Relaxed structures from a DFT study of the aqueous cleavage of the Si-N bond of Si(CH3)2(NH2)-NHSiH3 (a cluster model of SiCN) by HO2⁻ (keeping its O-O bond); 3 further explicit waters

They can include metastable forms and fragments. Learned potentials proposed many of the starting structures.

The reactants' complex (2 C, 19 H, 2 N, 5 O and 2 Si atoms, charge -1, singlet), relaxed in B3LYP-D4 in a continuum of water:
30
pbc="F F F"
C -2.508 0.706 0.807
Si -1.383 -0.645 0.192
C -2.341 -2.188 -0.239
N -0.21 -0.908 1.468
N -0.505 -0.15 -1.226
Si -0.755 -0.634 -2.866
O 2.304 1.495 0.947
O 1.449 1.254 2.112
O 2.388 -0.698 -0.582
O 0.653 2.591 -0.741
O 4.742 1.257 1.867
H -2.983 0.425 1.762
H -1.945 1.639 0.967
H -3.308 0.909 0.076
H -3.072 -2.005 -1.045
H -1.67 -3.001 -0.561
H -2.898 -2.54 0.645
H -0.619 -1.086 2.388
H 0.477 -1.643 1.289
H -0.119 0.805 -1.139
H 0.253 0.052 -3.713
H -0.59 -2.102 -3.003
H -2.104 -0.297 -3.401
H 0.864 0.495 1.827
H 1.458 -0.717 -0.881
H 2.394 0.098 0.027
H 1.308 2.204 -0.067
H -0.029 3.027 -0.21
H 3.798 1.343 1.513
H 4.95 0.315 1.788

The products' complex (2 C, 19 H, 2 N, 5 O and 2 Si atoms, charge -1, singlet), relaxed in B3LYP-D4 in a continuum of water:
30
pbc="F F F"
C -1.931 -1.244 0.083
Si -1.352 0.448 -0.419
C -0.931 0.615 -2.225
N -2.573 1.601 0.027
N 2.352 -1.085 -0.564
Si 2.076 -2.176 -1.877
O 0.127 0.806 0.306
O 0.094 0.62 1.769
O 1.182 -1.822 1.982
O -1.306 2.809 2.35
O 2.474 1.579 2.348
H -2.803 -1.542 -0.521
H -2.225 -1.27 1.144
H -1.134 -1.988 -0.071
H -0.656 1.655 -2.469
H -1.805 0.343 -2.84
H -0.093 -0.035 -2.52
H -3.46 1.244 0.382
H -2.753 2.378 -0.609
H 3.298 -0.721 -0.445
H 3.083 -3.263 -1.794
H 2.171 -1.577 -3.239
H 0.711 -2.736 -1.73
H 1.673 -0.329 -0.412
H 0.721 -0.934 1.967
H 1.703 -1.782 1.149
H -1.908 2.615 1.596
H -0.695 2.022 2.265
H 1.553 1.229 2.131
H 2.406 2.538 2.238

An intermediate (2 C, 19 H, 2 N, 5 O and 2 Si atoms, charge -1, singlet), relaxed in B3LYP-D4 in a continuum of water:
30
pbc="F F F"
C -0.679 -1.54 1.158
Si -0.4 -0.498 -0.4
C -0.836 -1.263 -2.075
N -0.058 1.243 -0.316
N 1.444 -0.916 -0.444
Si 2.583 -0.522 -1.667
O -2.304 0.014 -0.094
O -2.821 1.002 -1.035
O 0.217 1.956 2.287
O 2.5 0.259 1.924
O -2.567 1.269 2.282
H -0.173 -1.064 2.013
H -0.221 -2.535 1.024
H -1.735 -1.687 1.427
H -0.488 -2.31 -2.093
H -0.299 -0.742 -2.887
H -1.908 -1.263 -2.328
H -0.812 1.828 -0.675
H 0.816 1.547 -0.742
H 1.581 -1.88 -0.127
H 2.419 -1.247 -2.964
H 2.488 0.929 -1.982
H 3.976 -0.801 -1.216
H -3.029 0.466 -1.82
H 0.406 2.906 2.319
H 0.115 1.734 1.297
H 2.136 -0.146 1.089
H 1.798 0.884 2.197
H -2.498 0.801 1.406
H -1.651 1.575 2.442

An intermediate (2 C, 19 H, 2 N, 5 O and 2 Si atoms, charge -1, singlet), relaxed in B3LYP-D4 in a continuum of water:
30
pbc="F F F"
C -0.322 -2.692 -0.247
Si -0.405 -0.826 -0.025
C -0.796 0.22 -1.536
N -2.608 -1.128 0.068
N -0.593 -0.161 1.603
Si 0.593 -0.312 2.861
O 1.324 -0.464 0.156
O 2.102 -0.908 -0.987
O 2.969 1.324 -1.778
O 1.333 3.175 -1.071
O -0.352 2.74 1.078
H -0.675 -3.191 0.671
H 0.702 -3.038 -0.447
H -0.967 -3.032 -1.073
H -1.392 -0.347 -2.269
H -1.386 1.104 -1.246
H 0.118 0.572 -2.034
H -2.892 -1.762 0.82
H -2.946 -1.54 -0.806
H -1.542 -0.125 1.972
H -0.125 -0.103 4.149
H 1.671 0.706 2.788
H 1.237 -1.651 2.921
H 2.467 0.008 -1.351
H 3.061 1.321 -2.741
H 1.976 2.427 -1.381
H 0.75 3.332 -1.828
H 0.267 2.833 0.314
H -0.44 1.773 1.222
H -3.128 -0.257 0.199

An intermediate (2 C, 19 H, 2 N, 5 O and 2 Si atoms, charge -1, singlet), relaxed in B3LYP-D4 in a continuum of water:
30
pbc="F F F"
C 0.313 2.193 0.221
Si 0.241 0.378 0.701
C -1.082 -0.141 1.924
N 1.581 0.804 2.236
N -0.715 -0.156 -0.914
Si -2.472 -0.214 -1.074
O 1.487 -0.742 0.356
O 1.233 -1.837 -0.586
O 0.241 -3.698 0.946
O 2.159 -0.661 -2.845
O 0.231 1.159 -3.055
H -0.551 2.489 -0.392
H 0.345 2.846 1.108
H 1.223 2.39 -0.369
H -2.02 0.41 1.739
H -1.307 -1.214 1.814
H -0.801 0.037 2.972
H 1.792 -0.024 2.799
H 1.211 1.516 2.871
H -0.329 0.434 -1.746
H -3.04 1.079 -0.627
H -2.819 -0.435 -2.498
H -3.018 -1.32 -0.257
H -0.265 -1.092 -1.063
H -0.6 -3.342 1.267
H 0.62 -2.969 0.35
H 1.465 0.062 -2.954
H 1.865 -1.143 -2.027
H 0.537 2.036 -2.784
H 2.476 1.156 1.884

A reactant or product on its own (2 C, 9 H, 1 N, 2 O and 1 Si atoms, singlet), relaxed in B3LYP-D4 in a continuum of water:
15
pbc="F F F"
C 0.21 -1.911 0.349
Si 0.053 -0.1 -0.023
C -1.619 0.64 0.292
N 0.513 0.234 -1.636
O 1.159 0.538 1.133
O 1.192 1.989 1.044
H -0.538 -2.475 -0.231
H 1.209 -2.288 0.075
H 0.043 -2.117 1.418
H -1.895 0.542 1.354
H -2.384 0.125 -0.311
H -1.64 1.709 0.027
H 0.277 1.122 -2.075
H 1.368 -0.153 -2.032
H 2.053 2.147 0.615
